At the PBEsol level, Zr4AlC2Sb(11-20) surface (space group No. 187) (film thickness 5.0 Å) shows an electronic density of states near the Fermi level (within about 0.2 eV) of 0.659 states/eV per atom. At the LDA level, IrNiCu2(110) surface (space group No. 99) (film thickness 5.5 Å) shows an electronic density of states near the Fermi level (within about 0.2 eV) of 1.271 states/eV per atom. According to r2SCAN+SOC, TaV2Ru(110) surface (space group No. 216) (film thickness 4.3 Å) (remark: doubtful) has an electronic density of states near the Fermi level (within about 0.2 eV) of 0.976 states/eV per atom. According to HSE06, LaYGa2Al2(11-20) surface (space group No. 164) (film thickness 6.4 Å) has an electronic density of states near the Fermi level (within about 0.2 eV) of 0.398 states/eV per atom. According to r2SCAN, Ta5Nb6Pd(001) surface (space group No. 71) (film thickness 13.7 Å) has an electronic density of states near the Fermi level (within about 0.2 eV) of 1.030 states/eV per atom. According to HSEsol, Mg4Pt2InAl (space group P-6m2) has an electronic density of states near the Fermi level (within about 0.2 eV) of 0.285 states/eV per atom. According to HSE12, Ta2Ni3Ge(10-10) surface (space group No. 194) (film thickness 12.6 Å) has an electronic density of states near the Fermi level (within about 0.2 eV) of 0.710 states/eV per atom. According to mTASK, Zr2Ni4GaSb(10-10) surface (space group No. 164) (film thickness 3.6 Å) has an electronic density of states near the Fermi level (within about 0.2 eV) of 0.573 states/eV per atom.